Calculated properties

According to r2SCAN, alpha′-CoFe ((110)-plane biaxial strain: +2.4%, cell clamped out of plane) has a lowest optical phonon at the zone centre (negative if imaginary) of 248.8 cm⁻¹.
At the r2SCAN level, tetragonal MgBr$_{2}$ in I$\bar{4}$2d, tetragonal shows a lowest optical phonon at the zone centre (negative if imaginary) of 43.54 cm⁻¹, a mean electronic relative permittivity of 2.677, a long-wavelength refractive index (mean over directions) of 1.636 and a birefringence (extraordinary less ordinary index) of 0.013.
According to r2SCAN, trigonal YCu$_{3}$As$_{2}$ in P$\bar{3}$m1, trigonal (in the unit cell of YCu$_{3}$P$_{2}$) has a lowest optical phonon at the zone centre (negative if imaginary) of 110.8 cm⁻¹.
At the EAM (force field) level, tetragonal TiPd$_{2}$ in I4/mmm, tetragonal (+3% strain along the [100] axis, no transverse cell relaxation) shows a lowest optical phonon at the zone centre (negative if imaginary) of 147.1 cm⁻¹.
According to PET-OMat-S (machine-learned potential), MgCu4Tl in F-43m has a lowest optical phonon at the zone centre (negative if imaginary) of 68.47 cm⁻¹.
According to HSE06, hexagonal CuZnAs in P6$_{3}$mc, hexagonal ((11$\bar{2}$0) biaxial strain, ε = +2.4%) has a lowest optical phonon at the zone centre (negative if imaginary) of 40.45 cm⁻¹.
At the PBEsol level, tetragonal AgCuHgGeSe$_{4}$ in I$\bar{4}$, tetragonal ((100) biaxial strain, ε = -0.5%) shows a lowest optical phonon at the zone centre (negative if imaginary) of 23.95 cm⁻¹.
According to PET-MAD-S 1.6 (machine-learned potential), rhombohedral BaSrTe$_{2}$ in R3m, rhombohedral has a lowest optical phonon at the zone centre (negative if imaginary) of 75.07 cm⁻¹.
According to PBEsol, wurtzite MgTe ([11$\bar{2}$0], [0001] shear strain component = +3%) has a lowest optical phonon at the zone centre (negative if imaginary) of 36.30 cm⁻¹, a mean lattice thermal conductivity at 300 K of 7.944 W/(m K), a lattice thermal conductivity across the c axis at 300 K of 7.642 W/(m K), a lattice thermal conductivity along the c axis at 300 K of 8.547 W/(m K) and a mean lattice thermal conductivity at 300 K with a single isotope of each element of 8.167 W/(m K).
At the r2SCAN level, trigonal Ga$_{2}$NP in P3m1, trigonal (in the unit cell of Ga$_{2}$NAs) shows a lowest optical phonon at the zone centre (negative if imaginary) of 74.67 cm⁻¹.
At the CAM-B3LYP+SOC level, LaBiSc2O6 (lanthanum bismuth scandium oxide) in R3 shows a lowest optical phonon at the zone centre (negative if imaginary) of 70.99 cm⁻¹.
At the PBEsol+D3 level, MgGa2Te4 in P-42m shows a lowest optical phonon at the zone centre (negative if imaginary) of 41.56 cm⁻¹.
According to r2SCAN, monoclinic Ga$_{2}$SeS in P2/m, monoclinic has a lowest optical phonon at the zone centre (negative if imaginary) of 58.15 cm⁻¹.
At the PBEsol level, trigonal AlSiCN in P3m1, trigonal (at 4 gigapascals) shows a lowest optical phonon at the zone centre (negative if imaginary) of 241.8 cm⁻¹, a mean lattice thermal conductivity at 300 K of 321.4 W/(m K), a lattice thermal conductivity across the c axis at 300 K of 358.5 W/(m K), a lattice thermal conductivity along the c axis at 300 K of 247.1 W/(m K) and a mean lattice thermal conductivity at 300 K with a single isotope of each element of 332.4 W/(m K).
According to rVV10, orthorhombic Sn$_{3}$ZnO$_{4}$ in Amm2, orthorhombic ((001) biaxial strain, ε = -1%) has a lowest optical phonon at the zone centre (negative if imaginary) of 67.61 cm⁻¹.
According to HSE06, La3AlO in Pm-3m has a lowest optical phonon at the zone centre (negative if imaginary) of 97.44 cm⁻¹.